First-principles data

Task: estimate the MS2 result for WNi2Cu [Fm-3m].
Answer: density of states within about 0.2 eV of the Fermi level 0.764 states/eV per atom and mean Fermi velocity 2.808 10⁵ m/s